Si, carbon on a lattice site (CSi), charge-state-specific ground-state geometry
functional: HSE06
defect relaxation volume for q = 0: -25.7 Å^3
rate of change of formation energy with (001) in-plane biaxial tensile strain at charge 0: 197 meV/%
strain derivative of the defect formation energy under uniaxial tension along [110], charge state 0: 92 meV/%

3R-MoS2 (R3m), copper on the molybdenum site (CuMo), atoms exchanged with reservoirs of the pure elements
functional: HSE06
remark: a hybrid suits this metal reservoir poorly; not checked against measurements
defect formation energy E^f for a mid-gap Fermi level: 6.02 eV
q minimizing the formation energy E_f(q) at E_F = E_g/2 above the VBM: -1 e
E_f(q = 0, E_F = E_VBM): 6.41 eV
E_f(q = -1, E_F = E_VBM): 6.69 eV
E_f(q = -2, E_F = E_VBM): 7.60 eV

fluorinated rutile-type TiO2(110) with 5.2 F/nm² in on-top sites and 5.2 F/nm² in bridge sites, surface O atom (bonded to 3 Ti; 3.1 Å below the surface's top heavy atom; one of 6 alike)
functional: HSE06 ΔSCF on r²SCAN+rVV10 geometries
remark: its lab check passed, but had no case like this; one of several forms of this termination; the surface is metastable, as it has a lower form
oxygen 1s ionisation energy referred to the vacuum level and calibrated against one measured line: 538.03 eV
O 1s binding energy shift relative to the substrate peak: 0.80 eV

decomposition SiHF* → SiF* + H* over Si-terminated IrSi(011), indexed with b < a < c
functional: rev-vdW-DF2
remark: this method missed its lab check
activation barrier relative to the adsorbed reactant: 0.52 eV

the reaction Al(EtCp)I2* → Al(EtCp)I* + I* on Al/Ir-terminated IrAl(110)
functional: harmonic transition-state theory on r²SCAN+rVV10//rev-vdW-DF2
remark: the same calculation in rev-vdW-DF2 missed its lab check on barriers; the barrier may be too low, as DFT didn't follow the whole path; the barrier may be far too high, as the path may not begin at the reactant's lowest pose
lg(k_fwd/s⁻¹) at 200 °C: 6.9
lg(k_fwd/s⁻¹) at 300 °C: 8.0
lg(k_fwd/s⁻¹) at 400 °C: 8.8
log10 of the site-normalized backward rate constant in s⁻¹ at unit coverages, 300 °C: 3.6
log10 of the fraction of gas-phase collisions with the surface that lead to reaction at 300 °C: 0.0

amorphous mixed oxide of indium, gallium and zinc in the atomic proportions 5:1:6, O atom (neighbours Zn at 1.93 Å (which has 4 O), Zn at 1.95 Å (3 O), In at 2.06 Å (4 O); 3.0 Å from the defect) at an O vacancy holding one H (charge -1; as H on metal; the missing O was bonded to 1 In, 1 Ga and 1 Zn; nearest metals Ga at 1.8 Å, Zn at 2.1 Å, In at 2.7 Å, In at 3.0 Å and Zn at 3.0 Å)
functional: r²SCAN
remark: not checked against measurements; a learned potential made the glass; it may ionize in a larger cell; metals trap two of the electrons, and in HSE06 such forms are almost never as stable as charge +1; includes a lasting rearrangement of the glass; without the cell's charged background, about 0.2 eV higher per unit of positive charge; with the core hole its sign may differ
initial-state O 1s core-level binding energy shift relative to the O average in the defect-free film: 0.26 eV
initial-state ΔBE(O 1s) vs. the same atom without the defect: 0.19 eV

interstitial N in a stack of amorphous SiO2 between TaN(001) electrodes with 4.0 more O per nm², 2.0 Å from the electrode's outer plane at interface 1, 8.0×10¹³ per cm²
functional: HSE06
remark: one site in one model; includes a wider rearrangement of the stack; not checked against measurements
formation energy at the metal gate Fermi level, chemical potential from N2 molecules: -0.03 eV

TiN (Fm-3m), ruthenium impurity atoms dissolved, element-rich limits at μ_i = μ_i(pure element) or where a vacancy formation energy reaches zero, other compounds neglected
functional: RPBE on r²SCAN geometries
remark: the same calculation in r2SCAN missed its lab check
activation energy for Ti-vacancy-mediated diffusion at equilibrium under Ti-rich conditions, referenced to the most stable site: 4.75 eV
Q (V_N mechanism, equilibrium, Ti-rich, from the most stable site): 3.81 eV
Q (V_Ti mechanism, equilibrium, N-rich, from the most stable site): 2.99 eV
activation energy for N-vacancy-mediated diffusion at equilibrium under N-rich conditions, referenced to the most stable site: 9.10 eV

SnH4 adsorbed on α-cristobalite SiO2(101) with 4.9 × 10¹⁴ single silanols per cm², associative (non-dissociative) adsorption at 0.61 nm⁻²
functional: RPBE-D3//r²SCAN+rVV10
remark: the same calculation in r2SCAN+rVV10 missed its lab check
E_ads (negative for stable adsorption): -0.22 eV

F segregated at the fcc Rh Σ5 (210)[001] symmetric tilt GB, solute coverage 1.24 atoms/nm²
functional: GGA-PBEsol
remark: the same calculation in r2SCAN missed its lab check
E_seg at the most stable site (reference: most stable site in bulk Rh, negative = bound): -1.39 eV

Ca2Pd3Ge (R-3m)
functional: r²SCAN with spin–orbit coupling + Boltzmann transport
remark: the same calculation in r2SCAN missed its lab check
a-axis phonon-limited resistivity at 673 K: 42.3 uOhm cm
ρ_ph along the c axis at 673 K: 21.5 uOhm cm
ρ_ph,avg at 673 K (average over directions): 32.0 uOhm cm

ZnO, oxygen vacancy (VO), q = +1, S = 1/2, approximately C_3v symmetry
functional: r²SCAN on HSE06 geometries
remark: this charge is never the stable one
net spin magnetization summed over all O sites: 0.39 electrons
net spin magnetization summed over all Zn sites: 0.61 electrons

tetragonal rutile SnO2, antimony on the tin site (SbSn), direction-averaged, q = +1, n_def = 1e20 cm⁻³, carrier-phonon scattering not included
functional: PBEsol (partly with r²SCAN force constants) + T-matrix and Boltzmann transport
remark: the same calculation in r2SCAN missed its lab check on dopants that give free carriers; the defect's scattering is probably a little low
lattice thermal conductivity at 300 K with defect scattering from force-constant changes only: 36.7 W/(m K)

an isolated pair of neutral He and N atoms, lowest electronic state found, relative to the separate atoms
functional: scalar-relativistic LDA
remark: not checked against measurements
two-body interaction energy at 2 Å separation: 0.133 eV
two-body interaction energy at 2.2 Å separation: 0.034 eV
two-body interaction energy at 2.4 Å separation: -0.003 eV
two-body interaction energy at 2.6 Å separation: -0.015 eV

gaseous RuF(NH2), name: amidofluororuthenium
functional: ωB97X-D3(BJ)
Hirshfeld charge q(Ru): 0.56 e
Hirshfeld charge q(F): -0.37 e
Hirshfeld group charge q(NH2) of the amido ligand: -0.20 e
Hirshfeld ρ_s(Ru): 3.49
Hirshfeld ρ_s(F): 0.18
sum of Hirshfeld atomic spin populations over the amido ligand: 0.32

the reaction CH3NC(CH3)NCH2* → CH3NC(CH3)NCH* + H* on Ir(111)
functional: RPBE//rev-vdW-DF2
activation barrier relative to the adsorbed reactant: 0.80 eV
E_TS − E(gas-phase reactant): -0.82 eV

surface reaction OH(ads) → H(ads) + O(ads) on Al-terminated RuAl(100)
functional: optB88-vdW//rev-vdW-DF2
remark: the same calculation in rev-vdW-DF2 missed its lab check
activation barrier relative to the adsorbed reactant: 0.99 eV

NiAl (Pm-3m), free-standing [111] nanowire (d = 0.65 nm), 14 atoms/cell, cell formula Al7Ni7
functional: PBEsol on rescaled r²SCAN geometries
remark: not checked against measurements
energy per atom relative to the bulk crystal at 0 K: 1.009 eV/atom
surface excess energy based on nominal area at 0 K: 2.24 J/m^2

amorphous mixed oxide of indium, gallium and zinc in the atomic proportions 1:1:4, In atom (bonded to 5 O at 1.99 to 2.41 Å), quenched sample no. 3, free of defects
functional: HSE06 on r²SCAN geometries
remark: such values missed their lab check, which had only other elements; a learned potential made the glass; the sign means little, as η is near 1
¹¹⁵In quadrupolar coupling constant C_Q: 348 MHz

dissociation of adsorbed CCO into adsorbed C2 and O on Pt(111)
functional: harmonic transition-state theory on r²SCAN+rVV10//rev-vdW-DF2
remark: the same calculation in rev-vdW-DF2 missed its lab check on barriers
lg(k_fwd/s⁻¹) at 200 °C: -27.1
lg(k_fwd/s⁻¹) at 300 °C: -20.3
lg(k_fwd/s⁻¹) at 400 °C: -15.5
log10 of the site-normalized backward rate constant in s⁻¹ at unit coverages, 300 °C: -1.9

gas-phase dissociative electron attachment e⁻ + GaHEt2 → GaHEt + C2H5⁻
functional: r²SCAN-D4//ωB97X-D3(BJ)
remark: not checked against measurements
thermochemical onset at 0 K: 3.16 eV

I-loss channel forming PbI2⁻ in DEA to gaseous PbI3
functional: PBE0-D3(BJ)//ωB97X-D3(BJ)
remark: not checked against measurements
thermochemical onset at 0 K: -1.22 eV

interstitial hydrogen near the interface of SiO2 with Si0.75Ge0.25(001) pseudomorphically strained to Si, 6.8 Å into Si0.75Ge0.25 from interface 2, bonded to 1 Ge + 1 Si at charge +1 and to 1 Si at charge -1
functional: HSE06
remark: one site in one model; a metastable level; its depth differs with its charge; this method missed its lab check
Fermi level position above the Si0.75Ge0.25 VBM where the stable charge state changes between 0 and -1: 0.29 eV
E_CBM(Si0.75Ge0.25) − ε(0/-1): 0.62 eV
(0/-1) charge transition level above the VBM of amorphous SiO2: 4.70 eV
thermodynamic transition level (0/-1), energy below the conduction band minimum of amorphous SiO2: 2.77 eV

pristine (0001) facet of α-phase Al2O3, surface Al atom (bonded to 3 O, and to N of the adsorbate; 0.4 Å above the adsorbate-free surface's top heavy atom) beside intact adsorbed SiH3(NiPr2), adsorption density 0.73 nm⁻²
functional: HSE06 ΔSCF on r²SCAN+rVV10 geometries
remark: its lab check passed, but had no case like this; its calibration, in a metal, may not carry over; at best metastable, as a reacted form is lower
Al 2p3/2 binding energy (referenced to the vacuum level of the adsorbate-free surface, calibrated to one measured line): 78.19 eV

gaseous Fe(CO)4(PH3), name: tetracarbonyl(phosphine)iron
functional: binary-encounter-Bethe (BEB) theory on Hartree-Fock orbitals with an ωB97M-V threshold
remark: not checked against measurements; its ionization threshold is unsure; Hartree-Fock's electronic state may differ from DFT's
σ_ion (total, electron impact, 50 eV): 14.9 Å²
σ_ion (total, electron impact, 70 eV): 16.8 Å²
σ_ion (total, electron impact, 100 eV): 17.3 Å²
σ_ion (total, electron impact, 200 eV): 15.0 Å²
σ_ion (total, electron impact, 500 eV): 9.54 Å²
σ_ion (total, electron impact, 1000 eV): 5.99 Å²

oxidation of the Ge–H bond in the SiGe cluster model Ge(SiH3)2F–H by H2O2 in aqueous solution, 3 further explicit waters, etchant at 1 mol/L, a second alternative to the lowest path found, multistep oxidation
functional: PBE0-D3(BJ)/SMD//B3LYP-D4
remark: this method missed its lab check; rough, as a constrained structure stands in for a saddle; a closed shell was kept, though an open one is lower; ωB97M-V's barriers for Ge and SiGe are far above those from measured etch rates
activation free energy at 25 °C (largest rise from the reactants or any earlier minimum): 134.0 kJ mol⁻¹

polar orthorhombic (Pca21) Hf0.5Zr0.5O2 with Ce on 12.5% of the cation sites, (001) film at -2% biaxial strain, one quasi-random Hf14Zr14Ce4O64 cell
functional: HSE06 on r²SCAN+rVV10 geometries
remark: not checked against measurements
theoretical energy band gap (counting any defect levels): 4.00 eV

Ga2O3 with an amorphous structure, reaction Ga-O + H2O → Ga-OH + H-O of one molecule with one Ga-O bond, scission of one 1.79 Å bond chosen for its low-energy product, with 4 O around the attacked gallium and 2 Ga subtending 103° at the leaving oxygen
functional: PBE0-D3(BJ) on r²SCAN+rVV10 geometries
remark: barely checked against measurements; a learned potential made the glass; other bonds change too; probably about 0.2 eV too low, to judge by coupled cluster on molecules; the search is unsure in glasses with a metal; the attacked bond doesn't fully break
TS energy (relative to the isolated molecule and bare glass): -0.23 eV

InGaZnO4 in a low-density amorphous state at 5.24 g/cm³, O atom (neighbours Ga at 1.87 Å (which has 4 O), Ga at 1.91 Å (5 O), In at 2.14 Å (4 O); 3.65 Å from the defect) at an O vacancy (charge 0; the missing O was bonded to 2 In and 2 Zn; nearest metals In at 2.1 Å, In at 2.1 Å, Zn at 2.5 Å, Zn at 2.6 Å and Ga at 3.7 Å), 1 eV smearing, energy calibration from the experimental ZnO peak position
functional: LAK with a full core hole on r²SCAN geometries
remark: such values missed their lab check; a learned potential made the glass; includes a lasting rearrangement of the glass
oxygen K-edge photoabsorption onset (defined by σ reaching 0.25 Mb): 531.92 eV
centroid energy of the O K-edge absorption spectrum between 528 and 548 eV: 538.76 eV
position of the 1st of 3 absorption peaks at the O K edge: 535.3 eV
energy of the 2nd of 3 maxima in the oxygen K-edge X-ray absorption spectrum: 536.9 eV
oxygen K-edge NEXAFS peak position (3rd peak out of 3): 539.5 eV

Nb2CS MAX phase (P6_3/mmc), r²SCAN geometry
functional: r²SCAN with spin–orbit coupling + Boltzmann transport with a constant mean free path
remark: the same calculation in r2SCAN missed its lab check; a component's sign depends on the scattering that is assumed; so anisotropic that a polycrystal's value can lie far from the mean
ordinary Hall coefficient for B ∥ a and ω_cτ ≪ 1 at 295 K (R_H < 0 for electrons): 0.823 ×10⁻¹⁰ m³/C
low-field ordinary Hall coefficient R_H at 295 K for B ∥ c: -0.175 ×10⁻¹⁰ m³/C
direction-averaged ordinary low-field Hall coefficient R_H at 295 K (negative for electrons): 0.490 ×10⁻¹⁰ m³/C

second intermediate in the aqueous cleavage of the B-O bond of B(OH)2-OSi(OH)3 (a cluster model of borosilicate glass) by H2SO4, 3 further explicit waters, etchant at 1 mol/L, its parts already together, associative path; at this point: adduct
functional: B3LYP-D4/C-PCM
length of the B–O bond to the leaving group: 1.539 Å

Sn-doped polar orthorhombic (Pca2_1) ZrO2 with Sn on 6.25% of the cation sites and uncompensated vacancies on 3.12% of the O sites, stress-free, one Zr30Sn2O62 SQS, monodomain, 1 = long axis, 3 = polarization direction with fluorite as the nonpolar reference
functional: r²SCAN
remark: not checked against measurements
e33: -1.15 C m⁻²
e31: -2.00 C m⁻²
e32: -2.02 C m⁻²
e15: -0.40 C m⁻²
e24: 0.69 C m⁻²